| compound | method | remark | result |
|---|---|---|---|
| bond-breaking step that turns adsorbed CH<sub>3</sub>CH into adsorbed CH<sub>2</sub>CH plus hydrogen adatom on Co/Si-terminated CoSi<sub>2</sub>(110) | harmonic transition-state theory on rev-vdW-DF2 | this method missed its lab check on barriers | log₁₀ of the forward rate constant k<sub>f</sub> (s⁻¹) at 200 °C 8.2; log₁₀ of the forward rate constant k<sub>f</sub> (s⁻¹) at 300 °C 9.0; log₁₀ of the forward rate constant k<sub>f</sub> (s⁻¹) at 400 °C 9.5; log10(k<sub>rev</sub>/s⁻¹) at 300 °C, per site at unit coverages 10.7 |
| SiH<sub>2</sub>SiH<sub>2</sub>* → 2 SiH<sub>2</sub>* on the Si-terminated (112) surface of tetragonal MoSi<sub>2</sub> | RPBE//rev-vdW-DF2 | not checked against measurements | ΔE<sub>rxn</sub> (species adsorbed separately) 0.10 eV |